DFT results

compound & space group & system & method & calculated band gap Eg [eV] & expt. \\
\hline
Li2NaNb3O6 & Cm & - & HSE06 & 2.45 & - \\
BiSBr & P21/m & +0.8% biaxial strain in the (100) plane & DD-r²SCANH & 2.54 & unstrained BiSBr (SbSI type, Pnma): band gap = 1.88 eV \\
AsCdInS & R3m & uniaxial [0001] strain of -1.5% & r²SCAN-L & 0.40 & - \\
AlB4N5 & I-4m2 & - & r²SCANh & 4.63 & - \\
BaPdTe & I41md & - & SOGGA11-X & 2.52 & - \\
KGeO6I & P312 & - & WC & 1.87 & - \\
Ta5Fe & P4/mmm & +2.4% biaxial strain in the (100) plane & PBEsol & 0.00 & - \\
GaPSSe3 & P1 & - & GLLB-SC & 2.97 & - \\
IrNb2Ti3 & R-3m & - & revTPSS & 0.00 & - \\
Rb2MnCl4Br2 & I4/mmm & on the lattice of K2MnCl4Br2 & BLYP & 0.57 & - \\
Cd3Mg2SeTe4 & I-4m2 & at 2 GPa & r2SCAN & 1.72 & - \\
C4CdN8Sr3 & R-3m & - & TASK & 4.12 & - \\
Cs2BiOF5 & I4mm & - & r2SCAN & 2.41 & - \\
AlAsGa5Sb5 & P3m1 & - & MS0 & 0.25 & - \\
ClCs4I4Tl & I4 & uniaxial [100] strain of -0.8% & HSE06 & 4.64 & - \\
AgHg2AlSe2S2 & Cm & - & HSE06 & 0.93 & - \\